{"formula": "PbCd(SeO4)2", "sg": "No. 150", "xc": "r2SCAN", "density [g/cm³]": 5.35, "energy above competing phases [meV/atom]": 49, "cohesive energy [eV/atom]": 3.61}
{"formula": "Ag6Al2Si2O9", "sg": "No. 2", "xc": "r2SCAN", "density [g/cm³]": 5.53, "cohesive energy [eV/atom]": 4.96}